At the r2SCAN+rVV10 level, F8 Pu1 Rb1 Sn2 [P2/m] shows a sizes of spin moments (with spin-orbit coupling, Pu) of 4.17 μB and a net spin moment (with spin-orbit coupling) of 4.86 μB per formula unit.
At the r2SCAN+rVV10 level, Bi1 Cl6 Pd1 [C2/m] shows a sizes of spin moments (with spin-orbit coupling, Pd) of 0.46 μB.
According to r2SCAN, Au8 Cr1 Zn2 [C2/m] has a sizes of spin moments (with spin-orbit coupling, Cr) of 3.74 μB and a net spin moment (with spin-orbit coupling) of 3.98 μB per formula unit.
According to r2SCAN+rVV10, CsHgNpTe3 [Cmcm] has a sizes of spin moments (with spin-orbit coupling, Np) of 3.72 μB and a net spin moment (with spin-orbit coupling) of 3.88 μB per formula unit.
According to r2SCAN+U, Co1 Eu2 O14 S2 Te2 [P-1] has a sizes of spin moments (with spin-orbit coupling, Eu) of 6.05 μB, a sizes of spin moments (with spin-orbit coupling, Co) of 2.44 μB and a net spin moment (with spin-orbit coupling) of 14.95 μB per formula unit.
At the r2SCAN+U+rVV10 level, Cl6 Mg1 Ti1 Tl1 [Cc] shows a sizes of spin moments (with spin-orbit coupling, Ti) of 0.84 μB and a net spin moment (with spin-orbit coupling) of 1.00 μB per formula unit.
According to r2SCAN+U, SrLaMnSbO6 [Pc] has a sizes of spin moments (with spin-orbit coupling, Mn) of 4.21 μB.
At the r2SCAN+U level, Zn2MnTeO6 [C2/c] shows a sizes of spin moments (with spin-orbit coupling, Mn) of 4.20 μB.